DFT results

Q: What does r2SCAN+rVV10 give for Si1 Te3 Zn1 (No. 20)?
A: The formation energy is -0.24 eV/atom.

Q: What does DFT-r2SCAN give for Cd1 Cl2 F2 K2 (No. 139)?
A: The formation energy is -2.37 eV/atom.

Q: What does r2SCAN+D4 give for bismuth selenobromide (BiSeBr) (No. 62)?
A: The formation energy is -0.63 eV/atom.

Q: What does r2SCAN+D4 give for Al1 Bi1 Te1 (No. 166)?
A: The formation energy is -0.25 eV/atom.

Task: estimate the DFT-r2SCAN result for thallous fluoride-II.
Answer: formation energy -1.89 eV/atom
When it is measured, the formation enthalpy is -324.6 kJ/mol (298 K).

Task: estimate the r2SCAN+rVV10 result for Cs2 I3 K7 O3 (No. 65).
Answer: formation energy -1.41 eV/atom

Q: What does DFT-PBEsol give for Be2 Br3 F1 (No. 162)?
A: The formation energy is -1.55 eV/atom.

Q: What does DFT-r2SCAN give for LiMg2Pt2P2 (P-4m2)?
A: The formation energy is -0.66 eV/atom.

Q: What does r2SCAN+rVV10 give for Ag2 Hg1 I2 S1 (No. 36)?
A: The formation energy is -0.26 eV/atom.

Task: estimate the DFT-r2SCAN result for Al5 Rh1 Th3 (No. 189).
Answer: formation energy -0.61 eV/atom

Q: What does r2SCAN+rVV10 give for I4 In3 Tl1 (No. 6)?
A: The formation energy is -0.57 eV/atom.

Q: What does DFT-r2SCAN give for Ca3 N4 Zn1 (No. 123)?
A: The formation energy is -0.68 eV/atom.

Task: estimate the DFT-r2SCAN result for Cd1 La1 Li2 (No. 225).
Answer: formation energy -0.12 eV/atom

Task: estimate the DFT-r2SCAN result for Ir1 La1 Os5 Zr2 (No. 107).
Answer: formation energy 0.18 eV/atom

Q: What does r2SCAN+rVV10 give for Cu1 Ir1 Mg1 Sn1 (No. 216)?
A: The formation energy is -0.20 eV/atom.

Task: estimate the r2SCAN+rVV10 result for K1 Na1 Pb1 Zn1 (No. 11).
Answer: formation energy -0.17 eV/atom

Task: estimate the DFT-r2SCAN result for B2 C1 Lu1 (No. 166).
Answer: formation energy -0.53 eV/atom

Task: estimate the DFT-r2SCAN result for B1 Ba1 Ga1 O4 (No. 174).
Answer: formation energy -2.62 eV/atom

Task: estimate the DFT-r2SCAN result for cesium hexafluorotantalate(V) (CsTaF6) (No. 148).
Answer: formation energy -3.53 eV/atom

Q: What does DFT-r2SCAN give for O9 P1 V1 Zr2 (No. 12)?
A: The formation energy is -3.07 eV/atom.

Task: estimate the rev-vdW-DF2 result for Bi1 K1 Te2 (No. 141).
Answer: formation energy -0.51 eV/atom

Task: estimate the DFT-r2SCAN result for H1 Na5 O8 P2 (No. 8).
Answer: formation energy -2.24 eV/atom

Task: estimate the DFT-r2SCAN result for Ce2SbON (Cmme).
Answer: formation energy -2.23 eV/atom

Task: estimate the DFT-r2SCAN result for C1 Cl2 Zr2 (No. 164).
Answer: formation energy -1.74 eV/atom